DFT results

We ran rev-vdW-DF2 on adsorbed CH$_2$C(O)CHC(C)O on Ru(0001) and found that its d$_{min}$(C–Ru), adsorbate C to surface Ru is 1.98 Å, its d$_{min}$(O–Ru), adsorbate O to surface Ru is 2.08 Å, its largest C-C bond length inside the adsorbate is 1.47 Å and its length of the C–O bond in the adsorbed state is 1.32 Å.